Computed values

With HSE06, we obtain for AlSrGeH in P3m1, no. 156 a calculated band gap of 1.22 eV.

With HSE06, we obtain for CuYb₂Li₇N₄ in Imm2, no. 44 a calculated band gap of 0.00 eV.

With r²SCAN, we obtain for CuPt₂Nb in P4/mmm, no. 123 a calculated band gap of 0.00 eV.

With r²SCAN, we obtain for Zr4SiC2As in P-6m2 a calculated band gap of 0.00 eV.

With HSE06, we obtain for NiYSrO₄ in I4mm, no. 107 a calculated band gap of 0.00 eV.

Calculations on Sr10Mg2Fe3Mo5O30 in P-1 with HSE06 yield a calculated band gap of 0.83 eV.

Calculations on Pt₂PdCuO₆ in Cmmm, no. 65 with r²SCAN yield a calculated band gap of 0.00 eV.

Calculations on CrSc₂Cs₃Se₆ in C2/m, no. 12 with r²SCAN+rVV10 yield a calculated band gap of 1.46 eV.